Calculated properties

We ran DFT (r2SCAN) on MnCoB8 [P21212, No. 18] and found that its mass density is 4.59 g/cm^3, its decomposition energy (negative if stable) is 68 meV per atom, its cohesive energy per atom is 5.86 eV atom⁻¹ and its DOS at the Fermi level is 0.24 per eV per atom.

When TlAuTe [Pmma, No. 51] is calculated with r²SCAN+rVV10, the mass density is 9.68 g/cm^3, the cohesive energy per atom is 3.10 eV atom⁻¹ and the DOS at the Fermi level is 0.07 per eV per atom.

We ran DFT (r2SCAN) on orthorhombic VPO4 [Cmcm, No. 63] and found that its mass density is 3.77 g/cm^3, its decomposition energy (negative if stable) is -54 meV per atom and its cohesive energy per atom is 5.79 eV atom⁻¹.

We ran r²SCAN+rVV10 on PbBi2TeS3 [R-3m, No. 166] and found that its mass density is 7.16 g/cm^3, its decomposition energy (negative if stable) is 23 meV per atom, its cohesive energy per atom is 3.30 eV atom⁻¹ and its DOS at the Fermi level is 0.02 per eV per atom.

We ran DFT (r2SCAN) on Mg2Ru3IrSi2 [P-4m2] and found that its mass density is 9.45 g/cm^3, its cohesive energy per atom is 5.30 eV atom⁻¹ and its DOS at the Fermi level is 0.63 per eV per atom.

We ran r²SCAN+rVV10 on stannite-type Cu2MnSnSe4 and found that its mass density is 5.49 g/cm^3 and its decomposition energy (negative if stable) is 20 meV per atom. Experimentally, it has a density of 5.42 g/cm³ (tetragonal, experimental density).

When PbNiF4 [C2/c, No. 15] is calculated with r²SCAN+U, the mass density is 7.06 g/cm^3 and the decomposition energy (negative if stable) is 15 meV per atom.

We ran DFT (r2SCAN) on LiZnGaO3 [P21/c, No. 14] and found that its mass density is 4.52 g/cm^3, its decomposition energy (negative if stable) is 42 meV per atom and its cohesive energy per atom is 4.38 eV atom⁻¹.

When BaGe2S5 [C2] is calculated with r²SCAN+rVV10, the mass density is 3.71 g/cm^3 and the cohesive energy per atom is 4.19 eV atom⁻¹. Experimentally, BaGe2S5 (cubic, Fd-3m) has a density of 3.48 g/cm³.

We ran DFT (r2SCAN) on CsZnIrF6 [Imma, No. 74] and found that its mass density is 5.85 g/cm^3, its decomposition energy (negative if stable) is 26 meV per atom and its cohesive energy per atom is 3.91 eV atom⁻¹.

When NiTeSe [P213, No. 198] is calculated with DFT (r2SCAN), the mass density is 7.55 g/cm^3, the decomposition energy (negative if stable) is 76 meV per atom, the cohesive energy per atom is 3.35 eV atom⁻¹ and the DOS at the Fermi level is 0.50 per eV per atom. In experiments on NiTeSe (kitkaite, P-3m1), the density is 7.22 g/cm³ (natural mineral).

When Pb6Te5I2 [C2/m, No. 12] is calculated with DFT-PBEsol, the mass density is 7.59 g/cm^3.

We ran DFT (r2SCAN) on Ca(N3)2 [Fd-3m] and found that its mass density is 0.40 g/cm^3, its decomposition energy (negative if stable) is 218 meV per atom and its cohesive energy per atom is 4.46 eV atom⁻¹. Experiment gives Ca(N3)2 (Fddd) a density of 2.2 g/cm³.

We ran r²SCAN+rVV10 on ReO3Cl [Pmn21, No. 31] and found that its mass density is 4.79 g/cm^3, its decomposition energy (negative if stable) is 28 meV per atom and its cohesive energy per atom is 5.01 eV atom⁻¹.

When Cu2ScO4 [I41/a] is calculated with DFT (r2SCAN), the mass density is 5.67 g/cm^3, the decomposition energy (negative if stable) is 3 meV per atom and the cohesive energy per atom is 5.13 eV atom⁻¹.

When ReNiIr [Ama2, No. 40] is calculated with DFT (r2SCAN), the mass density is 18.50 g/cm^3, the decomposition energy (negative if stable) is -23 meV per atom, the cohesive energy per atom is 6.60 eV atom⁻¹ and the DOS at the Fermi level is 0.66 per eV per atom.

When ZrFeCoAl [F-43m, No. 216] is calculated with DFT (r2SCAN), the mass density is 6.82 g/cm^3, the decomposition energy (negative if stable) is 99 meV per atom, the cohesive energy per atom is 4.99 eV atom⁻¹ and the DOS at the Fermi level is 0.65 per eV per atom.

We ran DFT (r2SCAN) on VReSn2As2 [P21/m] and found that its mass density is 9.43 g/cm^3, its decomposition energy (negative if stable) is 178 meV per atom, its cohesive energy per atom is 4.15 eV atom⁻¹ and its DOS at the Fermi level is 0.08 per eV per atom.

When TbPd2Cd4 [Fmmm, No. 69] is calculated with DFT (r2SCAN), the mass density is 9.68 g/cm^3 and the DOS at the Fermi level is 0.46 per eV per atom.

We ran DFT (r2SCAN) on Sr2SiO4 [P-3m1, No. 164] and found that its mass density is 4.29 g/cm^3, its decomposition energy (negative if stable) is 109 meV per atom and its cohesive energy per atom is 5.99 eV atom⁻¹. In experiments on Sr2SiO4 (orthorhombic, Pnma), the density is 4.5 g/cm³ (298 K).

We ran r²SCAN+rVV10 on U3TaSb5 [P63/mcm, No. 193] and found that its mass density is 11.01 g/cm^3, its cohesive energy per atom is 5.01 eV atom⁻¹ and its DOS at the Fermi level is 0.64 per eV per atom.

We ran DFT-PBE on ScSi3 [Pm-3m, No. 221] and found that its mass density is 3.43 g/cm^3, its decomposition energy (negative if stable) is 215 meV per atom, its cohesive energy per atom is 4.65 eV atom⁻¹ and its DOS at the Fermi level is 0.57 per eV per atom.

We ran DFT (r2SCAN) on ScWB3 [Cmcm, No. 63] and found that its mass density is 8.74 g/cm^3, its cohesive energy per atom is 6.84 eV atom⁻¹ and its DOS at the Fermi level is 0.16 per eV per atom.

We ran DFT-PBEsol on TaCoP [Pnma, No. 62] and found that its mass density is 12.14 g/cm^3 and its DOS at the Fermi level is 0.69 per eV per atom.